First-principles data

Ba<sub>2</sub>CN<sub>2</sub>H<sub>2</sub> [#164] was studied in DFT (PBEsol), where its lowest optical phonon frequency at Γ (imaginary shown as negative) equals 45.57 cm-1, its mean clamped-ion dielectric constant equals 3.577, its direction-averaged n(0) equals 1.891 and its birefringence (n<sub>e</sub> − n<sub>o</sub>) equals 0.279.
Within PET-OMat-S (machine-learned potential), MgCd<sub>3</sub>Se<sub>3</sub>Te [#38] is found to have a lowest optical phonon frequency at Γ (imaginary shown as negative) of 29.06 cm-1.
B<sub>8</sub>N<sub>2</sub>AsP<sub>3</sub>Sb<sub>2</sub> [#5] was studied in SevenNet-0 (machine-learned potential), where its lowest optical phonon frequency at Γ (imaginary shown as negative) equals 116.9 cm-1.
Within MACE-MPA-0 (machine-learned potential), Fe9Al2In [P-3m1] is found to have a lowest optical phonon frequency at Γ (imaginary shown as negative) of 90.26 cm-1.
Within PET-OMat-S (machine-learned potential), Nb4Zn3 [P6/mmm] is found to have a lowest optical phonon frequency at Γ (imaginary shown as negative) of 106.9 cm-1.
Within SevenNet-l3i5 (machine-learned potential), BaCaHf<sub>2</sub>O<sub>6</sub> [#225] is found to have a lowest optical phonon frequency at Γ (imaginary shown as negative) of -165.7 cm-1.
In<sub>2</sub>Pd<sub>6</sub>B [#225] was studied in DFT (PBEsol), where its lowest optical phonon frequency at Γ (imaginary shown as negative) equals 61.90 cm-1.
Within PET-OMAD-S (machine-learned potential), K<sub>3</sub>VTe<sub>4</sub> [#217] is found to have a lowest optical phonon frequency at Γ (imaginary shown as negative) of 45.54 cm-1.
Ta<sub>6</sub>MoW<sub>4</sub>Cu [#44] was studied in EAM (force field), where its lowest optical phonon frequency at Γ (imaginary shown as negative) equals 70.78 cm-1.
Pu<sub>2</sub>Fe [#189] was studied in PET-OMat-S (machine-learned potential), where its lowest optical phonon frequency at Γ (imaginary shown as negative) equals 11.52 cm-1.
Rb<sub>2</sub>PdF<sub>3</sub>Cl [#38] was studied in SevenNet-0 (machine-learned potential), where its lowest optical phonon frequency at Γ (imaginary shown as negative) equals 60.32 cm-1.
Within PET-OMAD-S (machine-learned potential), BaPb<sub>6</sub> [#63] is found to have a lowest optical phonon frequency at Γ (imaginary shown as negative) of -28.72 cm-1.
NiLi<sub>8</sub> [#139] was studied in PET-OMat-S (machine-learned potential), where its lowest optical phonon frequency at Γ (imaginary shown as negative) equals 111.4 cm-1.
Within SevenNet-l3i5 (machine-learned potential), Mo3Nb7 [C2/m] is found to have a lowest optical phonon frequency at Γ (imaginary shown as negative) of 85.82 cm-1.
Within hybrid DFT (HSE06), Rh5Cu3 [Cmmm] is found to have a lowest optical phonon frequency at Γ (imaginary shown as negative) of 100.3 cm-1.
Within DFT (r2SCAN), Lu<sub>3</sub>NbO<sub>7</sub> [#62] is found to have a lowest optical phonon frequency at Γ (imaginary shown as negative) of 37.21 cm-1, a mean clamped-ion dielectric constant of 4.517 and a direction-averaged n(0) of 2.125.
Within DFT (PBEsol), WRh4Al3 [I4/mmm] is found to have a lowest optical phonon frequency at Γ (imaginary shown as negative) of 65.94 cm-1.
Within MACE-MPA-0 (machine-learned potential), RuInSe<sub>4</sub> [#14] (remark: doubtful: it relaxed to a cell whose proportions differ from the given one's by over 8%) is found to have a lowest optical phonon frequency at Γ (imaginary shown as negative) of 37.74 cm-1.
In<sub>3</sub>P<sub>2</sub>As [#139] was studied in PET-OMat-S (machine-learned potential), where its lowest optical phonon frequency at Γ (imaginary shown as negative) equals 20.63 cm-1.
Ti<sub>6</sub>RuPd [#200] was studied in HSE12s, where its lowest optical phonon frequency at Γ (imaginary shown as negative) equals -90.77 cm-1.
Within DFT (PBEsol), CoPd<sub>4</sub>Ni<sub>2</sub>Cu [#99] is found to have a lowest optical phonon frequency at Γ (imaginary shown as negative) of 68.97 cm-1.
Within rVV10, HfVSeTe3 [Pm] is found to have a lowest optical phonon frequency at Γ (imaginary shown as negative) of 66.33 cm-1.
CsAg<sub>2</sub>CdF<sub>5</sub> [#71] was studied in PET-MAD-S 1.6 (machine-learned potential), where its lowest optical phonon frequency at Γ (imaginary shown as negative) equals 22.43 cm-1.
Within SevenNet-0 (machine-learned potential), Hf<sub>2</sub>Pd<sub>3</sub>Ag [#99] is found to have a lowest optical phonon frequency at Γ (imaginary shown as negative) of 58.65 cm-1.
Within PET-OMAD-S (machine-learned potential), Mo<sub>2</sub>P [#140] is found to have a lowest optical phonon frequency at Γ (imaginary shown as negative) of 144.3 cm-1.
Within SOGGA, YHfIr<sub>2</sub> [#123] is found to have a lowest optical phonon frequency at Γ (imaginary shown as negative) of 89.15 cm-1.
Within PET-MAD-S 1.6 (machine-learned potential), Ta3In2Te6 [R32] is found to have a lowest optical phonon frequency at Γ (imaginary shown as negative) of 31.39 cm-1.
Within GFN1-xTB (tight binding), Al<sub>3</sub>P<sub>2</sub>As [#156] is found to have a lowest optical phonon frequency at Γ (imaginary shown as negative) of 60.50 cm-1.
C<sub>10</sub>H<sub>12</sub>As<sub>2</sub> [#2] was studied in r2SCAN+D3(BJ), where its lowest optical phonon frequency at Γ (imaginary shown as negative) equals 31.27 cm-1.
Within SevenNet-l3i5 (machine-learned potential), MnCoGe [#107] (remark: doubtful: it relaxed to a cell whose proportions differ from the given one's by over 8%) is found to have a lowest optical phonon frequency at Γ (imaginary shown as negative) of 141.7 cm-1.
COSe [R3m] (+4.5% biaxial strain in the (10-10) plane, other dimensions held) was studied in SevenNet-l3i5+D3(BJ) (machine-learned potential), where its lowest optical phonon frequency at Γ (imaginary shown as negative) equals 41.02 cm-1.
Within SevenNet-l3i5 (machine-learned potential), Ru2NiSnSi2 [P4/mmm] (remark: doubtful: it relaxed to a cell whose proportions differ from the given one's by over 8%) is found to have a lowest optical phonon frequency at Γ (imaginary shown as negative) of -51.77 cm-1.